DFT results

Formula & Space group & System & Functional & Remark & Result & expt. \\
\hline
CaGa$_{4}$O$_{7}$ & C2/c & V$_{Ga}$[0] center (site 1 of 2), 24-atom cell & PBEsol & - & computed largest energy gap near the Fermi level 1.790 eV; computed highest occupied to lowest unoccupied eigenvalue gap 0.153 eV & - \\
perovskite strontium ferrate(IV) & - & - & PBE & - & mean density of states in a window of roughly ±0.4 eV centred on E$_{F}$ 0.247 states/eV per atom; DOS spin polarization near E$_{F}$ -29.00 %; largest atomic spin magnetic moment 2.912 μB & ordered moment 2.7 μB (perovskite, for Fe, 77 K, helical spin structure) \\
TaNb$_{2}$CN$_{2}$ & Imm2 & - & PBEsol & - & formation energy -1.04 eV/atom & - \\
Li$_{7}$Pb$_{2}$ & Cmmm & - & r2SCAN & - & a-axis length 10.03 Å; lattice parameter b 13.95 Å; c lattice constant 4.759 Å & - \\
TaWO$_{4}$ & Cmmm & (010) surface, 10.7 Å film & PBE & - & work function 4.56 eV & - \\
TiMoN$_{2}$ & P$\bar{6}$m2 & - & PBE & - & C$_{13}$ 132.7 GPa; C$_{33}$ 713.4 GPa; C$_{44}$ 202.2 GPa; Voigt-Reuss-Hill Poisson ratio ν$_{VRH}$ 0.220; polycrystalline longitudinal elastic wave velocity v$_{l}$ 9.064 km s⁻¹; polycrystalline transverse sound velocity 5.432 km s⁻¹ & - \\
GeSi$_{3}$ & Pmm2 & P$_{Si}$ center (site 2 of 3), under +1% of biaxial strain in the (100) plane ({110} on the underlying cubic axes), 1 in 24 & PBE & - & computed largest energy gap near the Fermi level 0.384 eV; computed highest occupied to lowest unoccupied eigenvalue gap 0.000 eV & - \\
Ga$_{4}$Al$_{3}$InSb$_{8}$ & P3m1 & - & MACE-MPA-0 (machine-learned potential) & - & Voigt–Reuss–Hill shear modulus 24.58 GPa; Young's modulus E in the Hill approximation 63.24 GPa; C$_{11}$ 83.38 GPa; C$_{12}$ 37.21 GPa; C$_{13}$ 26.68 GPa; C$_{33}$ 96.25 GPa & - \\
PbMgSe2 & R-3m & (11-20) surface, 6.1 Å film & WC & - & electron affinity 4.26 eV & - \\
Au$_{3}$Al$_{2}$GaTe$_{6}$ & Cm & - & PBEsol & - & atomic volume 30.2 Å³ per atom & - \\
TiRuO$_{4}$ & Cmmm & (010) surface, 6.7 Å film & PBE & - & mean density of states in a window of roughly ±0.2 eV centred on E$_{F}$ 0.504 states/eV per atom; DOS spin polarization near E$_{F}$ -33.15 %; largest atomic spin magnetic moment 0.867 μB & - \\
Hf$_{2}$Zr$_{2}$CN$_{2}$ & R3m & - & WC & - & mean density of states in a window of roughly ±0.4 eV centred on E$_{F}$ 0.431 states/eV per atom & - \\
WMoIn$_{2}$As$_{2}$ & C2/m & (010) surface, 8.3 Å film & optB86b-vdW & - & mean density of states in a window of roughly ±0.2 eV centred on E$_{F}$ 0.640 states/eV per atom & - \\
Pb3Sn2S5 & C2/m & Se substituting for S (site 1 of 3), 1 in 15 & r2SCAN & doubtful: the cells may differ in a second way, such as a distortion that only some of them made, so their differences needn't come from the stated change & substitution energy -0.24 eV & - \\
InAl$_{2}$N$_{3}$ & P3m1 & V$_{N}$[0] center (site 3 of 6), 48-atom cell & HSE06 & doubtful & total spin magnetic moment of the cell 0.500 μB; largest atomic spin magnetic moment 0.061 μB & - \\
Al$_{2}$AsBi & R3m & - & PET-MAD-S 1.6 (machine-learned potential) & - & atomic volume 27.4 Å³ per atom & - \\